| crystal | case | theory | remark | C 1s core-level binding energy (CLBE, from the surface's pre-adsorption vacuum level, aligned to one measured peak) [eV] |
|---|---|---|---|---|
| dehydrated amorphous SiO2 surface exposing strained silicon atoms and bearing 1.4 free OH groups per square nanometer | C atom (bonded to 3 H and C) of intact adsorbed BuNH2, adsorbed at an areal density of 0.69/nm² | r2SCAN ΔSCF on r2SCAN+rVV10 geometries | its lab check passed, but had no case like this; one small patch, and a learned potential made the glass; the surface is metastable, as it has a lower form | 290.40 |